NiCuZnGa (space group F-43m) was studied in r2SCAN, where its real part of the relative permittivity at 633 nm equals -3.1 and its ε_2 at 633 nm equals 6.3.
Au3RuY4 (space group P4/mmm, No. 123) was studied in r2SCAN, where its real part of the relative permittivity at 633 nm equals -2.4 and its ε_2 at 633 nm equals 11.
Nb2CrSe4 (space group C2/m, No. 12) was studied in r2SCAN, where its real part of the relative permittivity at 633 nm equals 9.0 and its ε_2 at 633 nm equals 12.
InAgHf2 (space group P4/mmm, No. 123) was studied in r2SCAN, where its real part of the relative permittivity at 633 nm equals -4.9 and its ε_2 at 633 nm equals 13.
Within r2SCAN, Al3Sc2Si2 (space group C2/m, No. 12) is found to have a real part of the relative permittivity at 633 nm of 3.7 and an ε_2 at 633 nm of 28.
Within r2SCAN, La3Ir2Ge4 (space group C2/m) is found to have a real part of the relative permittivity at 633 nm of 3.2 and an ε_2 at 633 nm of 19.
Within r2SCAN, Ni8SiB2 (space group C2/m, No. 12) is found to have a real part of the relative permittivity at 633 nm of -7.4 and an ε_2 at 633 nm of 17.
Rh2NiLu3 (space group P4/mmm, No. 123) was studied in r2SCAN, where its real part of the relative permittivity at 633 nm equals -5.5 and its ε_2 at 633 nm equals 9.6.